Calculated properties

When alpha-BP3N6 (evaluated at temperature T = 300 K) is calculated with r2SCAN, the third-order force as a percentage of the second-order force for classical thermal displacements is 10, the Γ_4ph as a percentage of Γ_total for heat-carrying phonons is 2 and the Wigner coherence term as a percentage of total κL is 1.

When GeP (germanium phosphide) [R3m, #160] (evaluated at temperature T = 300 K) is calculated with r2SCAN+rVV10, the third-order force as a percentage of the second-order force for classical thermal displacements is 15, the Γ_4ph as a percentage of Γ_total for heat-carrying phonons is 8 and the Wigner coherence term as a percentage of total κL is 0.00.

We ran r2SCAN on Ta2Co2GaSb [I-42d, #122] (evaluated at temperature T = 600 K) and found that its third-order force as a percentage of the second-order force for classical thermal displacements is 16, its Γ_4ph as a percentage of Γ_total for heat-carrying phonons is 4 and its Wigner coherence term as a percentage of total κL is 3.

We ran r2SCAN on CoSi3P3 [P21, #4] (evaluated at temperature T = 600 K) and found that its third-order force as a percentage of the second-order force for classical thermal displacements is 19, its Γ_4ph as a percentage of Γ_total for heat-carrying phonons is 4 and its Wigner coherence term as a percentage of total κL is 3.

When Sr2MnAsO6 [I4/m] (at 300 K) is calculated with r2SCAN+U, the third-order force as a percentage of the second-order force for classical thermal displacements is 14, the Γ_4ph as a percentage of Γ_total for heat-carrying phonons is 10 and the Wigner coherence term as a percentage of total κL is 9.

We ran r2SCAN+U on InMoO4 [Cmmm] (at 600 K) and found that its third-order force as a percentage of the second-order force for classical thermal displacements is 20, its Γ_4ph as a percentage of Γ_total for heat-carrying phonons is 16 and its Wigner coherence term as a percentage of total κL is 9.

We ran r2SCAN on CrSbTe [P213] (at 300 K) and found that its third-order force as a percentage of the second-order force for classical thermal displacements is 17, its Γ_4ph as a percentage of Γ_total for heat-carrying phonons is 6 and its Wigner coherence term as a percentage of total κL is 1.

When CuAlGeTe4 [I-4, #82] (evaluated at temperature T = 300 K) is calculated with r2SCAN+rVV10, the third-order force as a percentage of the second-order force for classical thermal displacements is 19, the Γ_4ph as a percentage of Γ_total for heat-carrying phonons is 9 and the Wigner coherence term as a percentage of total κL is 1.